DFT (PBEsol) gives Mg4Zr5 (I4/mmm) a minimum optical phonon frequency ω_min at the Γ point (imaginary modes negative) of 117.5 cm-1.
DFT (PBEsol) gives Cs2TaF2Br4 (C2/m, #12) a minimum optical phonon frequency ω_min at the Γ point (imaginary modes negative) of 21.05 cm-1.
MACE-MPA-0 (machine-learned potential) predicts that CuTa2O6 (P-1) (remark: not the ground state) has a minimum optical phonon frequency ω_min at the Γ point (imaginary modes negative) of 101.2 cm-1.
SevenNet-0 (machine-learned potential) predicts that BaRhIrSn2 (P4/nmm, #129) has a minimum optical phonon frequency ω_min at the Γ point (imaginary modes negative) of 24.67 cm-1.
PET-OMat-S (machine-learned potential) predicts that ordered Ta0.5Nb0.5Au (Cmm2, #35) has a minimum optical phonon frequency ω_min at the Γ point (imaginary modes negative) of 35.94 cm-1.
SevenNet-l3i5 (machine-learned potential) gives Ta4WCr (P4/mmm, #123) a minimum optical phonon frequency ω_min at the Γ point (imaginary modes negative) of 53.29 cm-1.
DFT (PBEsol) gives PdNi2Au3Sn6 (P-3m1, #164) a minimum optical phonon frequency ω_min at the Γ point (imaginary modes negative) of 40.88 cm-1.
DFT (PBEsol) gives ordered PbS0.2Se0.6Te0.2 (Cm, #8) a minimum optical phonon frequency ω_min at the Γ point (imaginary modes negative) of 35.08 cm-1.
DFT (PBEsol) gives In2Ga3As2Sb3 (Imm2) a minimum optical phonon frequency ω_min at the Γ point (imaginary modes negative) of 34.73 cm-1.
DFT (PBEsol) predicts that Cs3H2F (I4/mmm) has a minimum optical phonon frequency ω_min at the Γ point (imaginary modes negative) of 32.48 cm-1, an orientationally averaged electronic relative permittivity εr,∞ of 3.036, a static refractive index n(0) averaged over directions of 1.742 and a birefringence (ne − no) of -0.020.
PET-OMAD-S (machine-learned potential) gives Hf2Ga2Al (Fdd2) a minimum optical phonon frequency ω_min at the Γ point (imaginary modes negative) of 53.22 cm-1.
PET-OMAD-S (machine-learned potential) gives Mg2CdN2 (I4/mmm) a minimum optical phonon frequency ω_min at the Γ point (imaginary modes negative) of 137.4 cm-1.
PET-MAD-S 1.6+D3(BJ) (machine-learned potential) predicts that ReSTe (P-1) has a minimum optical phonon frequency ω_min at the Γ point (imaginary modes negative) of 103.2 cm-1.
DFT (PBEsol) gives ordered Mg0.25Hg0.5Zn0.25S (R3m, #160) a minimum optical phonon frequency ω_min at the Γ point (imaginary modes negative) of 22.20 cm-1.
DFT (PBEsol) predicts that Bi2InS4I (C2/m, #12) has a minimum optical phonon frequency ω_min at the Γ point (imaginary modes negative) of 33.87 cm-1.
DFT (PBEsol) gives BaSrIrGa (R3m) a minimum optical phonon frequency ω_min at the Γ point (imaginary modes negative) of 56.83 cm-1.
DFT (PBEsol) gives WInO4 (P21/c, #14) a minimum optical phonon frequency ω_min at the Γ point (imaginary modes negative) of 81.59 cm-1.
SevenNet-l3i5+D3(BJ) (machine-learned potential) predicts that NaPSe3 (C2/m, #12) (remark: doubtful: it relaxed to a cell whose proportions differ from the given one's by over 8%) has a minimum optical phonon frequency ω_min at the Γ point (imaginary modes negative) of 16.03 cm-1.
PET-MAD-S 1.6 (machine-learned potential) gives SrWGaO5 (C2/c, #15) a minimum optical phonon frequency ω_min at the Γ point (imaginary modes negative) of 77.59 cm-1.
PET-MAD-S 1.6 (machine-learned potential) predicts that Ba2Pd6SiAs (R-3m, #166) has a minimum optical phonon frequency ω_min at the Γ point (imaginary modes negative) of 40.65 cm-1.
PET-OMAD-S (machine-learned potential) gives In4HgTe3 (P2/c, #13) a minimum optical phonon frequency ω_min at the Γ point (imaginary modes negative) of 28.87 cm-1.
rVV10 gives ordered Hf0.75Ti0.25SSe (Pm, #6) a minimum optical phonon frequency ω_min at the Γ point (imaginary modes negative) of -81.61 cm-1.
DFT (PBEsol) gives Ca2LaAg2Ge2 (R-3m, #166) a minimum optical phonon frequency ω_min at the Γ point (imaginary modes negative) of 44.30 cm-1.
PET-MAD-S 1.6 (machine-learned potential) gives Hf2RuZn (P4/mmm, #123) a minimum optical phonon frequency ω_min at the Γ point (imaginary modes negative) of 78.78 cm-1.
SevenNet-0 (machine-learned potential) gives Y3IrAu2In3 (P-62m) a minimum optical phonon frequency ω_min at the Γ point (imaginary modes negative) of 34.89 cm-1.
DFT (PBEsol) predicts that WIrRh (P21/m, #11) has a minimum optical phonon frequency ω_min at the Γ point (imaginary modes negative) of 135.0 cm-1.
SevenNet-0 (machine-learned potential) predicts that BaFeRhP2 (I-4m2) has a minimum optical phonon frequency ω_min at the Γ point (imaginary modes negative) of 58.80 cm-1.
r2SCAN meta-GGA gives W2Fe3Si (P63/mmc, #194) (remark: doubtful) a minimum optical phonon frequency ω_min at the Γ point (imaginary modes negative) of 105.0 cm-1.
PET-OMat-S (machine-learned potential) predicts that Cs2SCl4Br2 (I4/mmm, #139) has a minimum optical phonon frequency ω_min at the Γ point (imaginary modes negative) of 36.16 cm-1.
r2SCAN meta-GGA predicts that MnFe4Ni (Amm2) (remark: doubtful) has a minimum optical phonon frequency ω_min at the Γ point (imaginary modes negative) of 121.5 cm-1.
PET-OMAD-S (machine-learned potential) predicts that HfZr2Rh3 (Immm) has a minimum optical phonon frequency ω_min at the Γ point (imaginary modes negative) of 90.99 cm-1.
PET-MAD-S 1.6 (machine-learned potential) gives ordered Mg0.5Zn2.5Hf2 (P4/mmm, #123) (remark: doubtful: it relaxed to a cell whose proportions differ from the given one's by over 8%) a minimum optical phonon frequency ω_min at the Γ point (imaginary modes negative) of 44.36 cm-1.